Calculated properties

DFT (r2SCAN) predicts that spinel tricobalt tetraoxide (start: r²SCAN) has a r2SCAN mean-field band gap underlying one-shot GW of 1.31 eV.
derived from DFT (r2SCAN) predicts that Pb₇SnTe₈ in Fm3̄m, cubic has a r2SCAN mean-field band gap underlying one-shot GW of 0.62 eV.
derived from DFT (r2SCAN) gives AlWO₄ in P1̄, triclinic a r2SCAN mean-field band gap underlying one-shot GW of 0.83 eV.
derived from DFT (r2SCAN) gives ScAl(OH)₂F₄ in Imma, orthorhombic a r2SCAN mean-field band gap underlying one-shot GW of 5.77 eV.
derived from DFT (r2SCAN) predicts that NaTi₂Ge₂NOF₁₈ in P1̄, triclinic has a r2SCAN mean-field band gap underlying one-shot GW of 3.60 eV.
derived from DFT (r2SCAN) gives RbLi(NO₃)₂ in P2₁, monoclinic a r2SCAN mean-field band gap underlying one-shot GW of 3.79 eV.
derived from DFT (r2SCAN) gives ScInF₆ in R3̄, rhombohedral a r2SCAN mean-field band gap underlying one-shot GW of 6.91 eV.
derived from DFT (r2SCAN) gives KLi₃Ti₂F₁₂ in R3̄c, rhombohedral (start: r²SCAN) a r2SCAN mean-field band gap underlying one-shot GW of 5.46 eV.
derived from DFT (r2SCAN) gives Al(OH)F₂ in I4₁/amd, tetragonal a r2SCAN mean-field band gap underlying one-shot GW of 6.37 eV.
derived from DFT (r2SCAN) gives LuMg(NO3)5 in P1 a r2SCAN mean-field band gap underlying one-shot GW of 4.19 eV.
derived from DFT (r2SCAN) predicts that K₃MoO₅ in I4/m, tetragonal has a r2SCAN mean-field band gap underlying one-shot GW of 2.18 eV.
derived from DFT (r2SCAN) predicts that Sc₃In₃N₂O₂F₂₀ in P1, triclinic (start: r²SCAN) has a r2SCAN mean-field band gap underlying one-shot GW of 3.92 eV.